| crystal | space group | case | functional | calculated E_gap [eV] |
|---|---|---|---|---|
| rhombohedral CaMgO₂ | R3̄m | using the MgCdO₂ cell parameters | DD-RSH-CAM | 8.06 |
| tetragonal NiVBaP₂ | I4̄m2 | ε_biax = +1.6% in the (110) plane, all other strains zero | optB88-vdW | 0.00 |
| trigonal SrH₂S₂ | P3̄m1 | - | rev-vdW-DF2 | 3.32 |
| orthorhombic AuLaPbSeTe₂ | Cmcm | - | HSE06 | 1.24 |
| Ca3GaO | Pm-3m | - | SOGGA11 | 0.00 |
| monoclinic RuHCl₆ | C2/m | under an applied pressure of 2 GPa | GW (G₀W₀@r2SCAN) | 1.57 |
| rhombohedral AlScCO | R3̄m | - | HSE06 | 1.19 |
| rhombohedral manganese metasilicate | R3̄ | +1.6% equibiaxial strain in (0001) | PBEsol+SOC | 2.29 |